Computed values

When the band of the symmetric Ir-C stretch of CH bonded to two C and Ir (mixed with the skeletal bend at CH bonded to two C and Ir; one mode per cell) at the reacting site after the step O-H* + Ir(EtCp)(cod) → O-Ir(cod)* + EtCpH (cod = 1,5-cyclooctadiene) on α-cristobalite SiO2(101) surface with 4.9 single silanol groups per nm² (A_cell = 1.6 nm²) is calculated with r²SCAN+rVV10 (remark: not checked against measurements; the product may have lower forms), the infrared intensity (per cell, field normal to the surface) is 1.2 km/mol. When a single Cr adatom on Ni(111) is calculated with transition-state theory on RPBE (remark: the same calculation in r2SCAN+rVV10 missed its lab check on barriers; only a scale, as the barrier is under 3 kT), the rate per path of hopping in the easiest direction (25 °C) is 3.7e+11 s⁻¹, the rate per path of hopping in the easiest direction (100 °C) is 4.9e+11 s⁻¹, the rate per path of hopping in the easiest direction (250 °C) is 6.8e+11 s⁻¹ and the rate per path of hopping in the easiest direction (400 °C) is 8.1e+11 s⁻¹. When interstitially incorporated Sr in amorphous AlN (E_F at midgap) is calculated with PBEsol on r²SCAN geometries (remark: not checked against measurements; a learned potential made the glass), the most stable charge state is 2 e. We ran r2SCAN on cleavage through a sheet of Y on Ru sites in the (0001) plane of Ru (P63/mmc) (3.95 Y per nm² or 1 per 4 primitive cells of the plane, neutral cell, cut between atomic planes 2.13 Å apart) and found that its rigid separation energy (at a rigid opening of 0.25 Å) is 0.360 J/m², its rigid separation energy (at a rigid opening of 0.45 Å) is 0.933 J/m², its rigid separation energy (at a rigid opening of 0.59 Å) is 1.378 J/m², its rigid separation energy (at a rigid opening of 0.65 Å) is 1.571 J/m², its rigid separation energy (at a rigid opening of 0.9 Å) is 2.341 J/m² and its rigid separation energy (at a rigid opening of 1.4 Å) is 3.553 J/m².